| Crystal | Space group | Case | Method | Energy above the competing phase assemblage at the GGA-PBEsol level [meV per atom] |
|---|---|---|---|---|
| hexagonal lanthanum antimonide (La5Sb3) | P63/mcm | compare: mixture | PBEsol against the same mixture relaxed again | 1 |
| hexagonal Al5C3N | P63mc | compare: mixture | PBEsol against the same mixture relaxed again | 50 |
| orthorhombic TiNb12Sn3 intermetallic | Pmmm | compare: mixture | PBEsol against the same mixture relaxed again | 1 |
| cubic ScNi2Al intermetallic | Fm-3m | compare: mixture | PBEsol against the same mixture relaxed again | -6 |
| cubic In32P31N | P-43m | compare: mixture | PBEsol against the same mixture relaxed again | 21 |
| epsilon-Hf3N2 | - | compare: mixture | PBEsol against the same mixture relaxed again | -7 |
| monoclinic SbTeSe4 | P2/m | compare: mixture | PBEsol against the same mixture relaxed again | 27 |